InGaNSb (space group Cm) by r2SCAN+rVV10 => a 17.75 Å, lattice parameter b 3.242 Å, lattice parameter c 5.824 Å, density 6.465 g/cm3, avg. NN distance rNN 2.187 Å, conventional unit cell angle β 101.0 degrees
tetragonal tin dioxide (SnO2) (space group P42/nmc, #137), at 2 GPa by PBE => a 3.575 Å, lattice parameter c 5.466 Å, density 7.166 g/cm3, avg. NN distance rNN 2.038 Å, avg. NN distance at the Sn site (4 neighbors) 2.038 Å [measured: SnO2 (P42/mnm) at ambient pressure: density = 7 g/cm³ (288 to 298 K)]
hexagonal Fe3K2RbF9 (space group P63/mmc, #194) by PBE+U => a 6.086 Å, lattice parameter c 14.43 Å
trigonal Sn2TiS3Se3 (space group P3m1, #156) by PBE+D3(BJ) => a 3.659 Å, lattice parameter c 17.57 Å, density 5.041 g/cm3, avg. NN distance rNN 2.579 Å, minimum distance from Ti to its nearest neighbors 2.451 Å, distance from titanium to the furthest atom in its first coordination sphere 2.611 Å